Simulation summary

wurtzite indium antimonide, +2.4% isotropic strain within the (11-20) plane; PBE; softest optical mode frequency at q = 0 (negative if unstable): 32.42 cm-1
tetragonal WSi2 [I4/mmm], -1% uniaxial strain along [100]; rev-vdW-DF2; softest optical mode frequency at q = 0 (negative if unstable): 255.3 cm-1
GaAlSb₂ [#156], +2% equibiaxial strain in (11-20), other strain components zero; MACE-MPA-0 (machine-learned potential); softest optical mode frequency at q = 0 (negative if unstable): 52.31 cm-1
SrPbTi₂O₆ [#99]; r²SCAN; softest optical mode frequency at q = 0 (negative if unstable): -68.30 cm-1
ScInN₂ [#166]; r²SCAN; softest optical mode frequency at q = 0 (negative if unstable): 137.8 cm-1; one-third of the trace of the high-frequency dielectric tensor: 8.129
TiTa3Ru4 [Cmmm]; PET-OMat-S (machine-learned potential); softest optical mode frequency at q = 0 (negative if unstable): 78.88 cm-1
TlRbPb2I6 [P4/mmm]; PET-MAD-S 1.6 (machine-learned potential); softest optical mode frequency at q = 0 (negative if unstable): -38.61 cm-1
Sc₂Ge₂Te₅ [#164], -1% isotropic strain within the (0001) plane; LDA; softest optical mode frequency at q = 0 (negative if unstable): 39.09 cm-1